BaCuYSe3 (P2_1/m)
functional: PBEsol
frequency of the lowest Γ-point optical mode (negative values denote imaginary frequencies): 45.85 1/cm
average lattice thermal conductivity at 300 K: 1.666 W/mK
average lattice thermal conductivity of the isotopically pure crystal at 300 K: 1.675 W/mK

BaSrPF (P4/nmm)
functional: PBEsol
elastic tensor component C44: -1.49 GPa